VMo3, slab model of the (010) surface, slab thickness ca. 9 Å, Miller indices {110} in the underlying cubic lattice, Ta substitution at the outermost V positions by optB88-vdW → density of states N(E) averaged over approximately EF ± 0.2 eV 0.718 states/eV per atom
triiron boride(010) surface in Pnma, No. 62, 9.8 Å thin film by r2SCAN → density of states N(E) averaged over approximately EF ± 0.2 eV 0.572 states/eV per atom, electron spin polarization in an energy window around EF -47.29 %, maximum local spin moment 2.828 Bohr magnetons
ScPd6Sn2(10-10) surface in P-62m, No. 189, 6.5 Å thin film by HSE06 (remark: doubtful) → density of states N(E) averaged over approximately EF ± 0.2 eV 0.286 states/eV per atom
In2Au2Sn in P21/m, (010) surface, 9.4 Å film by HISS+SOC (remark: doubtful) → density of states N(E) averaged over approximately EF ± 0.2 eV 0.427 states/eV per atom
Ni3Ge2(0001) surface in R-3m, No. 166, 6.1 Å thin film by r2SCAN+rVV10 → density of states N(E) averaged over approximately EF ± 0.2 eV 0.652 states/eV per atom
YNi2Cu(11-20) surface in R-3m, No. 166, 8.1 Å thin film by PBEsol → density of states N(E) averaged over approximately EF ± 0.2 eV 0.621 states/eV per atom
HfTi3C2N2(110) surface in P4mm, No. 99, 4.4 Å thin film by vdW-DF-C09 → density of states N(E) averaged over approximately EF ± 0.2 eV 0.351 states/eV per atom
rutile MoO2 in P42/mnm, (101) surface, 7.8 Å film by LDA → density of states N(E) averaged over approximately EF ± 0.2 eV 0.768 states/eV per atom, maximum local spin moment 0.003 Bohr magnetons
Ag2CuZn3 in Cmmm, (010) surface, 19.0 Å film by WC → density of states N(E) averaged over approximately EF ± 0.2 eV 0.260 states/eV per atom
rhombohedral vanadium trioxide(11-20) surface, 7.2 Å thin film by r2SCAN (remark: doubtful) → density of states N(E) averaged over approximately EF ± 0.2 eV 0.331 states/eV per atom, electron spin polarization in an energy window around EF 61.68 %, maximum local spin moment 1.645 Bohr magnetons
LaZrCu in Cmcm by HISS → density of states N(E) averaged over approximately EF ± 0.2 eV 0.762 states/eV per atom
FeNi5(101) surface in P4/mmm, No. 123, 11.9 Å thin film by r2SCAN → density of states N(E) averaged over approximately EF ± 0.2 eV 0.946 states/eV per atom, electron spin polarization in an energy window around EF -69.04 %, maximum local spin moment 3.161 Bohr magnetons
ZrAuGa(11-20) surface in P-6m2, No. 187, 6.5 Å thin film by PBEsol → density of states N(E) averaged over approximately EF ± 0.2 eV 0.840 states/eV per atom
LiFeO3(100) surface in Pnna, No. 52, 4.8 Å thin film by PBEsol (remark: not the ground state) → density of states N(E) averaged over approximately EF ± 0.2 eV 0.531 states/eV per atom, electron spin polarization in an energy window around EF -14.14 %
PdCu in R-3m, No. 166 by HISS → density of states N(E) averaged over approximately EF ± 0.2 eV 0.289 states/eV per atom, mean Fermi speed 9.124 10⁵ m/s
CoNi(10-11) surface in P-3m1, No. 164, 4.1 Å thin film by r2SCAN → density of states N(E) averaged over approximately EF ± 0.2 eV 1.018 states/eV per atom, electron spin polarization in an energy window around EF -72.18 %, maximum local spin moment 2.071 Bohr magnetons